{"compound": "A15 Nb₃Au", "method": "revPBE", "DOS within ~0.2 eV of EF [states/eV per atom]": 1.439}
{"compound": "H-phase Ti₂AlC", "method": "LDA", "DOS within ~0.2 eV of EF [states/eV per atom]": 0.328}
{"compound": "Mo₂CAl", "space_group": "No. 187", "system": "on the lattice of Mo2CSi", "method": "LDA", "DOS within ~0.2 eV of EF [states/eV per atom]": 0.525, "mean Fermi velocity ⟨vF⟩ [10⁵ m/s]": 3.888}
{"compound": "beta-WB", "space_group": "Cmcm", "method": "PBEsol", "DOS within ~0.2 eV of EF [states/eV per atom]": 0.398, "mean Fermi velocity ⟨vF⟩ [10⁵ m/s]": 6.715, "unscreened plasma energy averaged over polarisation directions [eV]": 7.418, "direction-averaged ρλ [10⁻¹⁶ Ω m²]": 6.973}
{"compound": "SrZn₂Ge₂", "space_group": "No. 139", "method": "r2SCAN", "DOS within ~0.2 eV of EF [states/eV per atom]": 0.177}
{"compound": "D022 TaAl₃", "system": "at 9 GPa", "method": "AM05", "DOS within ~0.2 eV of EF [states/eV per atom]": 0.141}
{"compound": "AuCu3-type YIn₃", "method": "PBEsol", "DOS within ~0.2 eV of EF [states/eV per atom]": 0.470, "G_VRH [GPa]": 30.41, "E_Hill [GPa]": 78.53, "C11 [GPa]": 100.5, "C12 [GPa]": 43.77, "C44 [GPa]": 31.86}
{"compound": "δ-WN", "space_group": "P-6m2", "method": "r2SCAN", "DOS within ~0.2 eV of EF [states/eV per atom]": 0.483, "mean Fermi velocity ⟨vF⟩ [10⁵ m/s]": 7.451}